First-principles data

According to transition-state theory on r²SCAN+rVV10 (no better than guessing on published processes), the initial uptake of (cyclopentadienyl)tris(dimethylamido)hafnium with no inhibitor on bare Cu(111) versus α-cristobalite SiO2(101) with 4.9 Si-H per nm² (precursor partial pressure 10 Pa) (remark: this method missed its lab check on sticking probabilities; first steps on ideal surfaces, not a film's selectivity; the limits are for a further step that takes 1 s or no time; this approach missed its lab check on selectivity; uptake on Cu(111) may be too high; uptake on H-terminated cristobalite may be too low) has a lower limit of log10 of the uptake rate on Cu(111) over that on H-terminated cristobalite (150 °C) of 10.4, a lower limit of log10 of the uptake rate on Cu(111) over that on H-terminated cristobalite (250 °C) of 9.9, a lower limit of log10 of the uptake rate on Cu(111) over that on H-terminated cristobalite (350 °C) of 9.0, a upper limit of log10 of the uptake rate on Cu(111) over that on H-terminated cristobalite (150 °C) of 34.9, a upper limit of log10 of the uptake rate on Cu(111) over that on H-terminated cristobalite (250 °C) of 29.7 and a upper limit of log10 of the uptake rate on Cu(111) over that on H-terminated cristobalite (350 °C) of 25.6.